Task: estimate the GGA-PBEsol result for a neutral vacant Al site (next to 3 Cu and 3 Ni) in trigonal Al6Cu2NiCo (P3m1) (30 atoms/cell).
Answer: average displacement of first-nearest-neighbor atoms away from the defect site -0.070 Å and max. displacement of host atoms 0.078 Å

Q: What does GGA-PBE give for a neutral vacant Si site (site 2 of 4) in monoclinic GeSi4 (C2/m) (30 atoms/cell)?
A: The average displacement of first-nearest-neighbor atoms away from the defect site is -0.196 Å and the max. displacement of host atoms is 0.278 Å.

Q: What does GGA-PBE give for a neutral vacant O site (next to 4 Mg and 2 Zn) in orthorhombic ZnMg3O4 (Cmmm) (32 atoms/cell)?
A: The average displacement of first-nearest-neighbor atoms away from the defect site is -0.045 Å and the max. displacement of host atoms is 0.306 Å.

Task: estimate the GGA-PBEsol result for a neutral Ti vacancy in ε-TiH2 (I4/mmm) (under +1.6% of biaxial strain in the (001) plane, 24-atom cell).
Answer: average displacement of first-nearest-neighbor atoms away from the defect site -0.010 Å and max. displacement of host atoms 0.023 Å

Task: estimate the GGA-PBE result for a neutral C vacancy in HfMoCN (P3m1) (36-atom cell).
Answer: average displacement of first-nearest-neighbor atoms away from the defect site 0.015 Å and max. displacement of host atoms 0.144 Å

Q: What does GGA-PBEsol give for a neutral vacant O site (site 5 of 6) in monoclinic AlGa3O6 (Cm) (30 atoms/cell)?
A: The average displacement of first-nearest-neighbor atoms away from the defect site is -0.035 Å and the max. displacement of host atoms is 0.404 Å.

Task: estimate the GGA-PBEsol result for a neutral vacant O site (next to 1 Ga and 2 Ge) in α-Ga4GeO8 (C2/m) (26 atoms/cell).
Answer: average displacement of first-nearest-neighbor atoms away from the defect site -0.106 Å and max. displacement of host atoms 0.323 Å

Q: What does PBE+D3(BJ) give for a neutral Mo vacancy (site 1 of 2) in WMo3S8 (P-6m2) (48-atom cell)?
A: The average displacement of first-nearest-neighbor atoms away from the defect site is -0.016 Å and the max. displacement of host atoms is 0.028 Å.

Task: estimate the GGA-PBEsol result for a neutral vacant As site in tetragonal NiAgSrAs2 (I-4m2) (biaxially strained by +2% in the (001) plane, cell of 25 atoms).
Answer: average displacement of first-nearest-neighbor atoms away from the defect site -0.292 Å and max. displacement of host atoms 0.921 Å

Q: What does GGA-PBEsol give for a neutral Li antisite on the Ga site in cubic GaAg2Li (Fm-3m) (32 atoms/cell)?
A: The average displacement of first-nearest-neighbor atoms away from the defect site is 0.009 Å and the max. displacement of host atoms is 0.011 Å.

Task: estimate the GGA-PBEsol result for a neutral vacant N site in trigonal NbTaN (P3m1) (27 atoms/cell).
Answer: average displacement of first-nearest-neighbor atoms away from the defect site 0.036 Å and max. displacement of host atoms 0.048 Å

Q: What does GGA-PBE give for a neutral vacant Mg site (site 1 of 2) in orthorhombic FeMg3B8 (Cmmm) (24 atoms/cell)?
A: The average displacement of first-nearest-neighbor atoms away from the defect site is 0.047 Å and the max. displacement of host atoms is 0.119 Å.

Task: estimate the PBE+D3(BJ) result for a neutral Se antisite on the Te site (site 4 of 4) in trigonal Bi3Te2Se (P3m1) (36 atoms/cell).
Answer: average displacement of first-nearest-neighbor atoms away from the defect site -0.089 Å and max. displacement of host atoms 0.096 Å

Task: estimate the GGA-PBEsol result for a neutral vacant Te site in cubic indium monotelluride (InTe) (Fm-3m) (32 atoms/cell).
Answer: average displacement of first-nearest-neighbor atoms away from the defect site -0.272 Å and max. displacement of host atoms 1.387 Å

Task: estimate the r²SCAN result for a neutral O vacancy (site 3 of 8) in MgZnO2 (Cm) (32-atom cell).
Answer: average displacement of first-nearest-neighbor atoms away from the defect site -0.070 Å and max. displacement of host atoms 0.249 Å

Q: What does GGA-PBE give for a neutral Te-on-Zn antisite in CsLaZnTe3 (Cmcm) (36-atom cell)?
A: The average displacement of first-nearest-neighbor atoms away from the defect site is 0.390 Å and the max. displacement of host atoms is 0.530 Å.